Calculated properties

compound, symmetry, case, functional, remark, result
(001)-oriented polar orthorhombic Hf0.5Zr0.5O2 (space group Pca2_1) between short-circuited titanium-terminated TiN(111) electrodes, -, "8 cation planes thick, ordered alloy, rock-salt TiN strained to fit the film, abrupt single-domain model, polarization counted from cubic fluorite, with 1/2 F added for each outermost cation at its top interface, at the top electrode", LDA on r²SCAN+rVV10 geometries, the same calculation in r2SCAN+rVV10 missed its lab check; sensitive to spin; includes any change in the interface's bonding, electron barrier change ΔΦn upon polarization switching (away from the electrode minus toward it) -0.10 eV
InAl7N8, Cm, "Pb on Al's site, an ordered alloy, on the 2a site with 4 N neighbours at a mean 1.91 Å", DD-RSH-CAM, a charge may not be stable; this method missed its lab check on levels, "zero-phonon line energy E_ZPL for capture of a hole by the defect with charge 0 3.58 eV; E_rel (h⁺ capture at q = 0) 0.88 eV; ⟨ħω⟩ (h⁺ capture, initial q = 0) 72 meV; lower bound on the Huang–Rhys factor S for hole capture in charge state 0 12.3; classical barrier height Eb for nonradiative h⁺ capture at q = 0 2.09 eV; luminescence band maximum for radiative capture of a hole by the defect with charge 0 2.71 eV"
amorphous Ga-Zn oxide (Ga:Zn = 5:1), -, "O atom (bonded to 3 Ga; 3.54 Å from the defect) at interstitial H (charge -1; as a hydroxyl; nearest metals Ga at 2.3 Å, Ga at 2.4 Å, Ga at 2.4 Å, Zn at 2.7 Å and Ga at 3.1 Å)", LAK on r²SCAN geometries, such values missed their lab check; a learned potential made the glass; metals trap two of the electrons; includes a lasting rearrangement of the glass, C_Q(¹⁷O) 4.16 MHz
bare (0001) surface of α-Al2O3, -, "C atom (bonded to 3 H and C) of intact adsorbed HNEtMe, coverage 0.73 × 10¹⁴ cm⁻²", PBEsol ΔSCF on r²SCAN+rVV10 geometries, not checked against measurements, core-level C 1s binding-energy shift (relative to C bonded to 3 H and C in gaseous HNEtMe) -0.29 eV
GeAsSe, "Pnna, #52", Ru interstitial, r²SCAN+rVV10, -, Bader charge on Ru for defect charge state q = 0 -0.07 e; Bader charge on Ru for defect charge state q = -3 -0.13 e
bare monoclinic-phase HfO2 (001) substrate, -, "C atom (in C4H10Al; bonded to 2 H, C and Al, and to Hf of the surface) of reacted AlEt3 (split into C4H10Al (on Hf and O) and C2H5 (on Hf)), coverage 0.95 × 10¹⁴ cm⁻²", r²SCAN on r²SCAN+rVV10 geometries, "the surface is metastable, as it has a lower form; other products may be lower", ground-state q_Bader(C) -0.76 e; Bader charge of C with the core hole (hole charge included) -1.36 e; increase in the adsorbate's Bader electron population with the core hole (an overestimate of the charge transfer) 0.21
amorphous gallium zinc oxide with an atomic Ga:Zn ratio of 1:5, -, "O atom (bonded to 1 Ga and 2 Zn; 3.43 Å from the defect) at interstitial H (charge +1; as a hydroxyl; nearest metals Zn at 2.5 Å, Zn at 2.6 Å, Zn at 2.6 Å, Zn at 2.7 Å and Zn at 2.7 Å)", r2SCAN meta-GGA, "not checked against measurements; a learned potential made the glass; includes a lasting rearrangement of the glass; without the cell's charged background, about 0.2 eV higher per unit of positive charge; with the core hole its sign may differ", "initial-state O 1s binding energy relative to the average for oxygen in the defect-free film 0.21 eV; O 1s binding energy shift in the initial-state approximation, relative to the same atom without the defect -0.13 eV"
bixbyite indium oxide, -, "complex formed by Mo on the In site and Al on the In site, lowest-energy configuration for each charge state", r2SCAN meta-GGA, one charge would lose its carrier to a band; not checked against measurements, trap level Et − Ev (+2/+1) 1.79 eV; pressure coefficient of ε(+2/+1) − EV -22 meV/GPa; pressure coefficient of EC − ε(+2/+1) 56 meV/GPa
"NH3-assisted aqueous-phase reaction GeH2(OH)-GeH3 + H2O (Ge–Ge cleavage, Ge cluster model)", -, "extra explicit waters: 3, etchant: 1 M, mechanism: associative", ωB97M-V/SMD//B3LYP-D4, this method missed its lab check, electronic energy ΔE of the product complex referenced to the free reactants -31.1 kJ mol⁻¹
"amorphous multicomponent oxide with In, Ga and Zn cations in a mole ratio of 3:1:2", -, "Zn atom (neighbours O at 1.91, 1.92, 2.00 and 2.03 Å; nearest metal Ga at 2.77 Å; 3.78 Å from the defect) at interstitial H (charge +1; as a hydroxyl; nearest metals Ga at 2.3 Å, In at 2.7 Å, In at 2.7 Å, In at 2.9 Å and In at 2.9 Å)", HSE06 on r²SCAN geometries, "such values missed their lab check; a learned potential made the glass; includes a lasting rearrangement of the glass; the sign means little, as η is near 1", ⁶⁷Zn quadrupolar coupling constant C_Q -23.7 MHz; quadrupole asymmetry parameter η 0.95
amorphous indium zinc oxide with an atomic In:Zn ratio of 2:1, -, "O atom (bonded to 3 In; to 4 In without the defect; 2.35 Å from the defect) at an O vacancy (charge +2; the missing O was bonded to 3 In; nearest metals In at 2.0 Å, In at 2.5 Å, In at 3.4 Å, In at 3.5 Å and In at 3.7 Å)", r2SCAN meta-GGA, such values missed their lab check; a learned potential made the glass, C_Q(¹⁷O) 5.14 MHz; quadrupole asymmetry parameter η 0.60
ligand redistribution ZrCl4(g) + In(CH3)3(g) → Zr(CH3)Cl3(g) + In(CH3)2Cl(g), -, -, ωB97X-D3(BJ), -, "R_Zr–Cl (reacting bond in reactant 1) 2.31 Å; Mayer bond order of the first reactant's reacting zirconium–chlorine bond 1.12; q(Zr) (Hirshfeld, reactant 1) 0.63 e; length of the reacting In–C bond in the second reactant 2.15 Å; Mayer bond order (MBO) of the reactive In–C bond in the second reactant 1.03; q(In) (Hirshfeld, second reactant) 0.60 e"
α-cristobalite SiO2(101) slab bearing 4.9 single silanols (≡Si-OH) per square nanometer of surface, -, "band of the rock of CH3 bonded to Si (the highest in wavenumber of 3 such; 3 modes per cell) at the reacting site before the step O-SiMe3* + GaMe3 → O-GaMe2* + SiMe4 (earlier: SiMe3(NMe2) binds at O-H and loses NMe2 as HNMe2), cell area 1.6 nm²", r²SCAN+rVV10, such values missed their lab check in r2SCAN+rVV10, ω_harm (intensity-weighted mean) 857 1/cm; ω_harm (D in place of H) 751 1/cm
the reaction MoO2Br2* → MoO2Br* + Br* on Mo(321) precovered with 7.2 CH3 per nm², -, 1.11 nm² cell, rev-vdW-DF2, "the layer rearranges into a higher form than its reference, and a lower one may exist; the search may have missed a lower arrangement of the layer; further bonds break past the saddle", "molybdenum-bromine distance in the activated complex (bond being broken) 3.23 Å; TS imaginary mode frequency with a frozen slab (absolute value) 154 1/cm; q_ads(TS), net Bader charge -2.29 e; ZPE difference between transition state and initial state -0.02 eV"
gallium arsenide, -, "O on the As site, spin-polarized, total moment 0 μB at charge state +1 and 1 μB at charge state 0", r2SCAN meta-GGA, one charge is never the lowest (negative U); such values missed their lab check, "lattice relaxation energy in charge state +1, starting from the relaxed structure of charge state 0 0.38 eV; Huang–Rhys S of the final charge state +1 after a vertical transition at the geometry of charge state 0 28; ħΩ (charge +1, +1/0 configuration coordinate) 13 meV; lattice relaxation energy in charge state 0, starting from the relaxed structure of charge state +1 0.27 eV; Huang–Rhys S of the final charge state 0 after a vertical transition at the geometry of charge state +1 20; ħΩ (charge 0, +1/0 configuration coordinate) 13 meV"
interstitial Ge near the interface of HfO2/SiO2 on Si0.75Ge0.25(001) strained to Si, -, "1.4 Å into the amorphous SiO2 from interface 4, the lower (001) face of Si0.75Ge0.25 against SiO2, bonded to 3 O at charge +2, bonded to 1 H + 1 O + 2 Si at charge 0", HSE06 hybrid DFT, one site in one model; one charge is only metastable; the defect moves or rebonds away from this site; not converged with the cell's size; its depth differs with its charge; this method missed its lab check, "thermodynamic charge transition level ε(+1/0) referenced to the Si0.75Ge0.25 valence band maximum -1.98 eV; CTL (+1/0) depth below the Si0.75Ge0.25 CBM 2.89 eV; Et − Ev (+1/0), a-HfO2 1.53 eV; trap depth below the conduction band of amorphous HfO2, +1/0 transition 4.03 eV; Et − Ev (+1/0), a-SiO2 2.11 eV; trap depth below the conduction band of amorphous SiO2, +1/0 transition 5.36 eV"
"ZrS2 under HfSSe (Se-Hf-S from the bottom), AbC BaC-stacked bilayer", -, "sites labeled bottom to top, uppercase for anions and lowercase for cations, strained to the same lattice parameter", HSE06 on r²SCAN+rVV10 geometries, not checked against measurements, "Γ-point valence band edge referenced to the upper vacuum level -6.337 eV; proportion of the valence-band-edge state localised in layer 1 from the bottom 0.00 %; proportion of the valence-band-edge state localised in layer 2 from the bottom 100 %; CBM energy at the M point referenced to the top-surface vacuum level -5.082 eV; layer-resolved CBM weight (layer 1, numbered bottom to top) 97 %; layer-resolved CBM weight (layer 2, numbered bottom to top) 3 %"
platinum dialuminide, "Fm-3m, #225", "CaF2-type, (100) biaxial tension, equal in-plane strains, zero out-of-plane normal stress", r2SCAN meta-GGA, -, length of the most stretched Al–Al bond at 0% biaxial strain 2.949 Å; length of the most stretched Al–Al bond at 0.8% biaxial strain 2.973 Å; length of the most stretched Al–Al bond at 2% biaxial strain 3.008 Å; length of the most stretched Al–Al bond at 4% biaxial strain 3.067 Å; length of the most stretched Al–Al bond at 6% biaxial strain 3.126 Å; length of the most stretched Al–Al bond at 8% biaxial strain 3.185 Å
ZnSnO3 glass, -, "reaction Zn-O + NH3 → Zn-NH2 + H-O of one molecule with one Zn-O bond, single site picked for low TS energy, d(Zn–O) = 1.92 Å, attacked Zn coordination 4 O, leaving O coordination 2 Zn + 1 Sn, angles to the bond at that O = 123°, 125°", PBE0-D3(BJ) on r²SCAN+rVV10 geometries, "barely checked against measurements; a learned potential made the glass; other bonds change too; probably about 0.2 eV too low, to judge by coupled cluster on molecules; the search is unsure in glasses with a metal; the attacked bond doesn't fully break", reaction barrier measured from the free molecule and the empty glass 0.89 eV
vacuum-separated Hf0.5Zr0.5O2 (001) slab containing 6 cation planes and constructed from the tetragonal structure (space group P42/nmc), -, "3.6 x 3.6 x 5.2 Å reference cell for hkl, interleaved Hf and Zr planes, top and bottom surfaces each with 4 H2O adsorbed per 26 Å² cell", HSE06 on r²SCAN+rVV10 geometries, not checked against measurements; it may have no barrier to the lower form; some molecules are loosely bound and turn easily; sensitive to the arrangement of H; only metastable; the k-mesh can miss a band edge, higher of the two faces' vacuum levels minus the valence band edge energy 8.25 eV; ionization energy of the surface with the lower vacuum level 8.16 eV; E_vac − E_CBM at the surface with the higher vacuum level 2.32 eV; EA (lower-vacuum-level face) 2.23 eV
4H-silicon carbide, -, "Rh on the Si site, 4H polytype, charge -1, spin 1, on the hexagonal site of Si, about Cs symmetry, nucleus: Si with 4 C at 1.84 to 1.90 Å, 3.1 Å from the atom with the most spin, mean of 2 alike", HSE06 hybrid DFT, the ground state is unsure, site spin magnetisation (Voronoi-cell integration) 0.031 electrons; PAW-sphere s spin population of the atom 0.002 electrons; p-orbital spin population in the atom's PAW sphere 0.002 electrons; d-projected spin magnetization within the atom's PAW sphere 0.008 electrons
"amorphous multicomponent oxide with In, Ga and Zn cations in a mole ratio of 5:1:6", -, "O atom (of a hydroxyl; neighbours Zn at 1.96 Å (which has 4 O), Zn at 1.99 Å (4 O), In at 2.18 Å (4 O); H at 1.008 Å; 1.01 Å from the defect) at interstitial H (charge +1; as a hydroxyl; nearest metals Zn at 2.4 Å, Zn at 2.4 Å, In at 2.6 Å, Ga at 2.7 Å and In at 2.9 Å)", HSE06 on r²SCAN geometries, such values missed their lab check; a learned potential made the glass, C_Q(¹⁷O) -3.59 MHz; quadrupole asymmetry parameter η 0.63
adsorbed Cu(C2H5) → adsorbed Cu(C2H4) + adsorbed H on θ-CuAl2(101) with Al/Cu termination, -, -, optB88-vdW//rev-vdW-DF2, the same calculation in rev-vdW-DF2 missed its lab check, Ea from the adsorbed reactant 1.09 eV
GeSe2 glass, -, "reaction Ge-Se + HBr → Ge-Br + H-Se of one molecule with one Ge-Se bond, attack at the Ge of one GeSe2 unit, 2.44 Å bond picked for low final-state energy, leaving Se shared by 2 Ge with a bridging angle of 94°", PBE0-D3(BJ) on r²SCAN+rVV10 geometries, a learned potential made the glass, calculated supercell bandgap at the Γ point prior to insertion of the molecule 2.39 eV; calculated HOMO–LUMO gap of the reactant-complex cell at Γ 2.40 eV; calculated Γ-point band gap of the product supercell 2.52 eV
MoSi2, -, "(3 3 -2) surface, C11b structure, unreconstructed, vicinal to (110), second lowest-energy edge termination in PBEsol at midway chemical potentials, whose least coordinated atom is Si with 5 neighbours, stoichiometric", RPBE on rescaled PBEsol geometries, not checked against measurements, work function Φ 4.21 eV
reaction Ni(iPr-amd)2* + H* → Ni(iPr-amd)* + HiPr-amd* on Ni/Si-terminated NiSi(111), -, "HiPr-amd: N,N'-diisopropylacetamidine, iPr-amd: N,N'-diisopropylacetamidinate", harmonic transition-state theory on RPBE//rev-vdW-DF2, the surface itself rearranges, "log10 k_fwd (s⁻¹ per site, unit coverages) at 200 °C 5.9; log10 k_fwd (s⁻¹ per site, unit coverages) at 300 °C 7.3; log10 k_fwd (s⁻¹ per site, unit coverages) at 400 °C 8.3; log10(k_rev/s⁻¹) at 300 °C, per site at unit coverages -14.7"
amorphous indium gallium oxide with an atomic In:Ga ratio of 1:5, -, "O atom (of a hydroxyl; neighbours Ga at 1.86 Å (which has 4 O), In at 2.11 Å (6 O); H at 0.986 Å; 0.99 Å from the defect) at interstitial H (charge -1; as a hydroxyl; nearest metals Ga at 2.2 Å, Ga at 2.4 Å, In at 2.7 Å, In at 3.0 Å and Ga at 3.2 Å)", HSE06 on r²SCAN geometries, "such values missed their lab check; a learned potential made the glass; metals trap two of the electrons, and in HSE06 such forms are almost never as stable as charge +1; includes a lasting rearrangement of the glass", C_Q(¹⁷O) 5.92 MHz; quadrupole asymmetry parameter η 0.49
GeSe glass, -, "one H2O molecule, most stable site in a single supercell, center 1.11 Å from the nearest unperturbed host atom, shortest guest–host distance d(O–Ge) = 2.00 Å", rev-vdW-DF2 on r²SCAN+rVV10 geometries, not checked against measurements; a learned potential made the glass, "solution energy (relative to the free gas, negative if bound) -0.26 eV"
beta-Si3N4, P63/m, Ge on Si's site, DD-RSH-CAM, a charge may not be stable; the carriers may be the host's own, lower limit of the stable charge states -4 e
Os2Al3, "I4/mmm, #139", "free-standing [110] NW (diameter 0.63 nm), 10 atoms per unit cell, composition Al6Os4, T = 300 K, transport along the wire axis", PBEsol on rescaled r²SCAN geometries, not checked against measurements; functionals differ widely on its moments, ballistic conductance for a Fermi level shift of -0.2 eV 2.93 G₀; ballistic conductance for a Fermi level shift of -0.1 eV 3.00 G₀; ballistic conductance for a Fermi level shift of +0.1 eV 3.80 G₀; ballistic conductance for a Fermi level shift of +0.2 eV 3.69 G₀
(100)-oriented Si slab with a 2×1 reconstruction and every dimer atom singly terminated by H, -, "recoil ejection of H from the surface, 4.711 eV recoil of the topmost H atom (1 H-Si bond to the surface) at 50° to the outward normal, random open azimuth, 1.18 nm² supercell, 0 K, one trajectory", r²SCAN molecular dynamics, -, maximum restoring force F_max on H 2.57 eV/Å; hydrogen height increase Δh at peak force 0.39 Å; off-normal flight angle at the point of H escape 76 °; in-plane Ek of the H recoil as it escapes the surface 1.07 eV; lattice kinetic energy as the departing H atom clears the slab 0.03 eV; largest displacement of any substrate atom when the hydrogen atom breaks free of the surface 0.09 Å
amorphous gallium zinc oxide with an atomic Ga:Zn ratio of 2:1, -, "Ga atom (bonded to 4 O; 2.47 Å from the defect) at interstitial H (charge -1; as a hydroxyl; nearest metals Ga at 2.5 Å, Zn at 2.5 Å, Zn at 2.5 Å, Ga at 3.0 Å and Ga at 3.0 Å)", HSE06 on r²SCAN geometries, "such values missed their lab check; a learned potential made the glass; metals trap two of the electrons; includes a lasting rearrangement of the glass; the sign means little, as η is near 1", NQCC C_Q for Ga-71 13.2 MHz